| Compound | Space group | Theory | Remark | Computed smallest direct gap [eV] |
|---|---|---|---|---|
| MgSiO2(OH)2 | Pm | r2SCAN | - | 5.89 |
| double perovskite La<sub>2</sub>LiO<sub>6</sub>Ta | - | HSE06 | - | 5.64 |
| AuK<sub>2</sub>Sb | #63 | r2SCAN | - | 1.31 |
| CoO<sub>2</sub>Rb | #129 | r²SCAN+U | - | 1.99 |
| ZnCoO(PO4) | C2/c | r²SCAN+U | - | 1.61 |
| Ba<sub>14</sub>Er<sub>5</sub>NbO<sub>24</sub> | #148 | HSE06 | 4f levels left out | 4.52 |
| Al<sub>2</sub>BeS<sub>4</sub> | #82 | HSE06 | - | 3.92 |
| Au<sub>3</sub>IK<sub>4</sub> | #166 | HSE06 | - | 2.34 |